First-principles data

formula, symmetry, method, energy spacing of the two uppermost valence bands [eV]
monoclinic Ba2OAtF, "C2/m, #12", r²SCAN+rVV10, 0.03
Mg2PN3, Cmc21, r²SCAN, 0.00
tetragonal TiSn2O4 (titanium tin oxide), "P4_2/mbc, #135", r²SCAN, 0.00
monoclinic BaCa4Te5 (barium calcium telluride), "C2/m, #12", r²SCAN+rVV10, 0.00